* gas-phase oxidative addition NbCp(CO)3 + H2 → NbH2Cp(CO)3: ωB97X-D3(BJ) Hirshfeld charge on the Nb in the first reactant 0.40 e, H-H distance (reacting bond in the second reactant) 0.76 Å, H-H Mayer bond order (reacting bond in the second reactant) 1.00
* gas-phase reaction Nb((CH3)3CN)(N(CH3)2)3 + SiH4 → Nb((CH3)3CNH)(N(CH3)2)3(SiH3): ωB97X-D3(BJ) Hirshfeld charge on the Nb in the first reactant 0.78 e, H-Si distance (reacting bond in the second reactant) 1.48 Å, H-Si Mayer bond order (reacting bond in the second reactant) 0.96